{"formula": "H₃O⁺-mediated Cd–Se bond hydrolysis in Cd(OH)(H₂O)₂–SeH (CdSe cluster model) in aqueous solution", "case": "3 more waters included explicitly, 1 mol dm⁻³ etchant, proceeds by hydrolysis", "xc": "ωB97M-V/SMD//B3LYP-D4", "remark": "this method missed its lab check; the change with temperature is unreliable; a structure keeps a stray imaginary mode; the metal has fewer neighbors than in many solids, so may react far more easily than its film; the metal may hold too few waters; ωB97M-V's barriers on metals are below measured ones", "Δ‡G at 80 °C (greatest increase from the reactants or any preceding local minimum) [kJ/mol]": 49.0, "per-bond log10 TST rate (rate in s⁻¹) for 1 M etchant at T = 80 °C": 5.6, "Δ‡G at 160 °C (greatest increase from the reactants or any preceding local minimum) [kJ/mol]": 49.3, "per-bond log10 TST rate (rate in s⁻¹) for 1 M etchant at T = 160 °C": 7.0}
{"formula": "initially bare amorphous Al2O3, after replacing 2.7 O per nm² by S", "case": "reaction O(surface) + 1/2 S2(g) → S(surface) + 1/2 O2(g), 1.11 nm² cell", "xc": "HSE06//r²SCAN+rVV10", "remark": "not checked against measurements; a rebuilt layer, which a real surface needn't reach; one patch of a glass that a learned potential made", "mean reaction energy between zero coverage and this coverage [eV]": 1.92}
{"formula": "a-InGaZnO₄ (cooling rate 3 K/ps)", "case": "Ga atom (bonded to 4 O; 3.50 Å from the defect) at an O vacancy (charge +2; the missing O was bonded to 1 Ga and 2 Zn; nearest metals Zn at 2.2 Å, Ga at 2.7 Å, Zn at 2.8 Å, Zn at 3.0 Å and Ga at 3.5 Å)", "xc": "LAK on r²SCAN geometries", "remark": "such values missed their lab check; a learned potential made the glass; includes a lasting rearrangement of the glass", "⁷¹Ga NMR quadrupolar coupling parameter C_Q [MHz]": 18.1}
{"formula": "the reaction Cu(hfac)(cod)(g) + 1/2 [AlCl3]2(g) + 10 H2(g) → CuAl(s) + cod(g) + CH3CCH(g) + C2H4(g) + 3 HCl(g) + 2 H2O(g) + 6 HF(g)", "case": "cod: 1,5-cyclooctadiene, hfac: hexafluoroacetylacetonate", "xc": "ωB97M-V with measured sublimation enthalpies and rev-vdW-DF2's formation energy of the solid", "remark": "this method missed its lab check", "enthalpy change of the reaction at 298 K [eV]": 0.84}
{"formula": "a single Co adatom on monolayer WSe2 under 3% of biaxial tension", "xc": "rev-vdW-DF2", "remark": "the same calculation in r2SCAN+rVV10 missed its lab check on metal adatoms; the adatom is metastable, as it's lower once it enters or rearranges the surface", "atomic adsorption energy with respect to the isolated atom (negative means binding) [eV]": -2.223}
{"formula": "cubic CaF₂", "case": "V_F center, total magnetization (μB): 0 for q = +1, 1 for q = 0", "xc": "HISS + one-dimensional multiphonon theory with HSE06 coupling", "remark": "near or past the s-wave limit, so it only shows fast capture; such values missed their lab check badly, and real capture can be far faster", "direct multiphonon electron capture cross-section at 300 K, charge state +1 [cm²]": 3.8e-12}
{"formula": "hydroxyl-covered wurtzite-type ZnO(0001) bearing 5.6 bridge-bonded OH groups per square nanometer", "case": "surface Zn atom (bonded to 3 O, and to Cl of the adsorbate; 1.4 Å below the adsorbate-free surface's top heavy atom) beside reacted Cl2 (split into Cl (on Zn) and Cl (on O and Zn)), θ = 0.92 nm⁻²", "xc": "r²SCAN ΔSCF on r²SCAN+rVV10 geometries", "remark": "its lab check passed, but had no case like this; the slab has an unscreened polarization field; the slab's own field lowers the top's lines by roughly 0.2 eV against the substrate's; its calibration, in a metal, may not carry over; other products may be lower", "binding energy Eb of the zinc 2p3/2 level with respect to the vacuum level of the surface without adsorbates (calibrated to one measured line) [eV]": 1024.50}
{"formula": "Si self-diffusion along the Σ9 (114)[1-10] symmetric tilt grain boundary in diamond-cubic Si", "case": "charge 0", "xc": "r2SCAN meta-GGA", "remark": "not checked against measurements; not relaxed in its magnetic state", "minimum activation energy over directions, referenced to bulk diffusion [eV]": -1.58}
{"formula": "monoclinic HfO₂", "case": "Sn_Hf-Zr_Hf complex, charge -1, spin 1/2, about C1 symmetry, nucleus: Zr with 7 O at 2.02 to 2.27 Å, part of the defect, 3.87 Å from the atom with the most spin", "xc": "PBEsol on HSE06 geometries", "remark": "this charge is never the stable one; the isotropic part is numerically unsure by about 3 MHz; the isotropic part lacks core polarization", "⁹¹Zr isotropic hyperfine coupling constant [MHz]": -0.17}
{"formula": "F-43m phase of AlP with Te-for-P substitution at 6.25% of the P positions (doping level 1.5×10²¹ cm⁻³)", "case": "neutral dopants on a regular lattice, r2SCAN cell of the dopant-free crystal, SOC off", "xc": "r2SCAN meta-GGA", "remark": "the same calculation in HSE06 missed its lab check", "calculated change in the gap between the host-like VBM and CBM on doping [eV]": -0.029}
{"formula": "GaN, layered hexagonal, buckling suppressed by constraint, cation-site dopants Mg (25%) and W (8.33%)", "case": "no applied stress, one SQS realization with cell contents Ga₃₂Mg₁₂W₄N₄₈", "xc": "r²SCAN+rVV10", "effective number of nearest neighbors of N": 3.8, "mean bond distance of N to its bonded neighbours [angstrom]": 1.985}
{"formula": "amorphous Zn2SiO4", "case": "reaction Si-O + NH3 → Si-NH2 + H-O of one molecule with one Si-O bond, at one 1.64 Å bond picked as typical, with the attacked Si bonded to 4 O, and the leaving O to 1 Si and 2 Zn at angles of 121° and 125° to the bond", "xc": "transition-state theory on r²SCAN+rVV10", "remark": "not checked against measurements; a learned potential made the glass; other bonds change too; the highest of 2 saddles; includes the molecule's move from another atom, where it may react more easily; rough, as the saddle's unstable mode wasn't resolved; a higher saddle may lie on the way; no tunnelling or back reaction", "log10(A/s⁻¹) at 25 °C (ZPE term included in A)": 14.6, "log10(A/s⁻¹) at 400 °C (ZPE term included in A)": 13.8, "log10(A/s⁻¹) at 900 °C (ZPE term included in A)": 13.6}
{"formula": "Mg-substituted InAlP₂ (P-4m2, 6.25% of In atoms replaced, dopant density 6.8×10²⁰ cm⁻³)", "case": "non-SOC calculation, ordered alloy host at its undoped r2SCAN lattice constants, periodic neutral impurity array", "xc": "HSE06 on r²SCAN geometries", "remark": "not checked against measurements", "doped-to-undoped band velocity ratio at the Fermi surface, corrected for supercell band folding": 0.99, "spectral weight retained by the unfolded band at EF [%]": 96, "Mg-projected weight of the band at EF [%]": 0.6, "replaced-atom character of the undoped band at the Fermi surface [%]": 1.1}
{"formula": "HfO₂ on InGaZnO₄ (both amorphous)", "case": "O atom (bonded to 1 Ga at 1.80 Å, 1 Hf at 1.98 Å and 1 In at 2.23 Å; 2.2 Å from the defect's centre; 0.8 Å into the amorphous InGaZnO4 from the interface) at an O vacancy (charge +2; 0.9 Å into the amorphous InGaZnO4 from the interface) in a stack", "xc": "HSE06 ΔSCF", "remark": "atoms' shifts narrowly missed their lab check; one small model of the interface; includes a wider rearrangement of the stack", "O 1s binding energy shift relative to the average inside the defect-free amorphous InGaZnO₄ [eV]": 0.23}
{"formula": "gas-phase oxidative addition Rh(MeCp) + CH4 → RhH(MeCp)(CH3)", "xc": "PBE0-D3(BJ)//ωB97X-D3(BJ)", "remark": "the same calculation in ωB97M-V missed its lab check on transition metals' reaction enthalpies", "molar reaction enthalpy ΔrH at T = 298 K [kJ/mol]": -62.6}
{"formula": "amorphous In-Ga-O with In:Ga = 3:1", "case": "O atom (bonded to 3 In; 2.71 Å from the defect) at an O vacancy (charge 0; the missing O was bonded to 4 In; nearest metals In at 1.7 Å, In at 2.2 Å, In at 2.4 Å, In at 2.8 Å and In at 3.3 Å)", "xc": "HSE06 on r²SCAN geometries", "remark": "such values missed their lab check; a learned potential made the glass; it may ionize in a larger cell", "¹⁷O C_Q [MHz]": 5.15}
{"formula": "F at an O vacancy near the interface of SiO₂ with Si-strained Si₀.₇₅Ge₀.₂₅(001)", "case": "in the Si₀.₇₅Ge₀.₂₅, 0.3 Å away from interface 1", "xc": "HSE06 hybrid DFT", "remark": "one site in one model", "net spin moment, q = -1 [μB]": 0.00, "shortest bond distance from the F atom, to a neighbouring Si, charge state -1 [angstrom]": 1.629, "IAO charge on the fluorine atom (q = -1) [e]": -0.55}
{"formula": "transition state of the gas-phase oxidative addition CuCp + SiH2Cl2 → Cu(SiH2Cl)CpCl", "case": "on the singlet surface", "xc": "ωB97X-D3(BJ)", "magnitude of the imaginary vibrational frequency [cm⁻¹]": 80, "Hirshfeld fragment charge (first reactant) [e]": 0.14}
{"formula": "α-cristobalite SiO2(101) with 4.9 single silanols per nm²", "case": "band of the Si-O stretch of O bonded to In and Si (one mode per cell) at the reacting site after the step O-SiMe3* + InMe3 → O-InMe2* + SiMe4 (earlier: SiMe3(NMe2) binds at O-H and loses NMe2 as HNMe2), 1.6 nm² cell", "xc": "DFT (PBEsol)", "remark": "not checked against measurements; another conformer than in r2SCAN+rVV10; the product may have lower forms", "absolute IR intensity A per cell (E-field perpendicular to the surface) [km/mol]": 160}
{"formula": "the reactant complex of the gas-phase abstraction Ir(EtCp)(CO)2 + OH → Ir(cyclo[C(CHCH3)CHCHCHCH])(CO)2 + H2O", "case": "doublet", "xc": "PBE0-D3(BJ)//ωB97X-D3(BJ)", "remark": "not checked against measurements", "ΔH_298 with respect to the isolated reactants [kJ/mol]": -60.7}
{"formula": "Mo_Al substitutional defect at the Σ5 (310)[001] symmetric tilt GB in CuAl₂ (θ)", "case": "one impurity atom per 0.91 nm²", "xc": "DFT (PBEsol)", "remark": "not checked against measurements", "Rice-Wang change in work of separation per solute atom, solute left in its as-cleaved position (negative if embrittling) [eV]": 0.90}
{"formula": "amorphous phase of MgAl₂O₄", "case": "reaction Mg-O + HF → Mg-F + H-O of one molecule with one Mg-O bond, single 1.96 Å bond chosen for low ETS, 5 O around the attacked Mg, 2 Al and 1 Mg around the leaving O, whose other bonds make 109° and 133° with this one", "xc": "rev-vdW-DF2 on r²SCAN+rVV10 geometries", "remark": "not checked against measurements; a learned potential made the glass; other bonds change too; the search is unsure in glasses with a metal", "encounter complex energy relative to the infinitely separated molecule and glass [eV]": -0.48}
{"formula": "Pt(111) slab with a p(2×2) array of O adatoms in threefold fcc positions (¼ monolayer)", "case": "O atom (in C9H9O3Ru; bonded to C; O-C 1.14 Å) of the adsorbed product of the step Ru(dmbd)(CO)3 → C9H9O3Ru* + H* (Ru(dmbd)(CO)3 dissociates at a C-H bond of one of the diene's methyls; dmbd = 2,3-dimethylbutadiene), θ = 0.94 nm⁻²", "xc": "PBEsol ΔSCF on r²SCAN+rVV10 geometries", "remark": "not checked against measurements; the program warned about the relaxation's electronic state; the product may have lower forms", "ΔBE(O 1s) vs. O bonded to C in Ru(dmbd)(CO)₃(g) (adsorbate-free surface work function added) [eV]": -0.68}
{"formula": "3C-SiC", "sg": "#216", "case": "W_Si center, total magnetization (μB): 1 for q = +1, 2 for q = 0", "xc": "r2SCAN meta-GGA", "remark": "such barriers missed their lab check, and real ones can be far lower", "electron capture barrier from Marcus theory (initial charge state +1) [eV]": 0.00, "Marcus barrier for valence-band hole capture by the 0 charge state [eV]": 1.08}
{"formula": "SiH₄* dissociation to SiH₃* and H* on the Ni/Si-terminated NiSi(111) surface at a preadsorbed CO coverage of 8.6 nm⁻²", "case": "1.16 nm² of surface per periodic cell", "xc": "r²SCAN+rVV10//rev-vdW-DF2", "remark": "the same calculation in rev-vdW-DF2 missed its lab check on clean surfaces' barriers; the surface itself rearranges; the layer rearranges into a higher form than its reference, and a lower one may exist; the barrier may be too low, as DFT didn't follow the whole path", "reaction barrier measured from the adsorbed reactant [eV]": 1.10, "Ea of the reverse step, with the products adsorbed apart as the reference [eV]": 1.55, "ETS − E(gas-phase reactant) [eV]": 0.82}
{"formula": "Se_N at an interfacial N dangling bond with three Ga back-bonds in Si₃N₄ on the polar faces of Al₀.₂₅Ga₀.₇₅N", "case": "1.0 Å inside Al₀.₂₅Ga₀.₇₅N from interface 2, Si₃N₄/Al₀.₂₅Ga₀.₇₅N on the (0001̄) N face", "xc": "HISS", "remark": "one site in one model; the same calculation in HSE06 missed its lab check", "trap energy ET − EV for the +2/+1 transition, with respect to the Al₀.₂₅Ga₀.₇₅N valence band [eV]": 1.31, "trap energy ET − EV for the +1/0 transition, with respect to the Al₀.₂₅Ga₀.₇₅N valence band [eV]": 1.60}
{"formula": "monoclinic ZrO₂", "case": "Sr_Zr center, total magnetic moment 0 μB for q = 0 and 1 μB for q = -1, metastable configuration at q = 0", "xc": "HISS", "remark": "one charge is never the lowest (negative U); the carrier changes its orbital on the way; from an extrapolated curve; such barriers missed their lab check, and real ones can be far lower", "classical electron capture barrier at charge 0 from the configuration coordinate diagram [eV]": 0.01, "electron capture barrier from Marcus theory (initial charge state 0) [eV]": 0.01}
{"formula": "amorphous In-Ga-Zn oxide (In:Ga:Zn = 1:4:1)", "case": "O atom (bonded to 1 In, 1 Ga and 1 Zn at 1.86 to 2.06 Å), defect-free, quenched sample 7", "xc": "r2SCAN meta-GGA", "remark": "such values missed their lab check; a learned potential made the glass; the sign means little, as η is near 1", "¹⁷O C_Q [MHz]": 3.92, "quadrupole asymmetry parameter η": 0.97}
{"formula": "BN", "sg": "F-43m", "case": "interstitial Pt", "xc": "DD-RSH-CAM", "remark": "a lower state may be missing; the guest may have taken a host atom's site; not converged with the cell's size; spin-orbit coupling matters here, and is left out; less sure for a partly filled d or f shell; this method missed its lab check", "E(+2/+1) - E_VBM [eV]": 2.27, "E_CBM - E(+2/+1) [eV]": 4.27, "E(+1/0) - E_VBM [eV]": 3.14, "donor ionization energy (+1/0) [eV]": 3.40, "acceptor ionization energy (0/-1) [eV]": 4.11, "E_CBM - E(0/-1) [eV]": 2.43}
{"formula": "zinc-blende CdTe", "sg": "F-43m", "case": "Os on Cd's site, net spin 1 μB at charge +1 and 2 μB at charge 0", "xc": "HSE06 hybrid DFT", "remark": "the spin is unsure; such barriers missed their lab check, and real ones can be far lower", "electron capture barrier from Marcus theory (initial charge state +1) [eV]": 0.13, "Marcus barrier for valence-band hole capture by the 0 charge state [eV]": 0.38}
{"formula": "zinc blende GaAs", "case": "Au_Ga center, total magnetization (μB): 2 for q = 0, 1 for q = -1", "xc": "HSE06 hybrid DFT", "remark": "the spin is unsure", "mass-weighted lattice relaxation ΔQ between the 0 and -1 charge states [amu^½ Å]": 2.61, "largest atomic displacement between the 0 and -1 charge states [angstrom]": 0.09}
{"formula": "Ir", "sg": "#225", "case": "decohesion at a (111) layer of aluminum atoms substituting for iridium, 1 Al per 4 primitive in-plane unit cells (planar density 3.91 × 10¹⁴ cm⁻²), electrically neutral cell, fracture plane between layers initially 2.22 Å apart", "xc": "r2SCAN meta-GGA", "remark": "not checked against measurements", "relaxed W_sep (total for the two surfaces) [J m-2]": 5.01}